Computed values

compound & symmetry & method & result \\
\hline
Ag3(SO4)F & P-43m & r2SCAN + SOC & valence-band spin-splitting energy 0.00 meV; conduction band spin-splitting energy 0.00 meV \\
Hf₂ZrPt₉ & P4/mmm & r2SCAN & real part of the dielectric constant at a wavelength of 633 nm 11; imaginary part of the dielectric function at 633 nm 41 \\
Ti₂Ni₂Pd & P4/mbm & r2SCAN & DOS at E_F 0.55 per eV per atom \\
NpOsPN & P4/nmm & r2SCAN & saturation magnetisation μ_0M_s 0.53 T; Fermi-level spin polarization 64 % \\